Computed values

| compound | system | theory | remark | energy difference from the polar Pca2_1 film, E − E_film(Pca2_1) [meV per formula unit] |
|---|---|---|---|---|
| tetragonal HfO2 (P42/nmc) | in-plane lattice fixed to the polar phase's (011) plane at -3% biaxial strain, most stable orientation of this phase | r²SCAN+rVV10 | this method missed its lab check; the tetragonal cell is distorted, and is tetragonal only on average | -38.8 |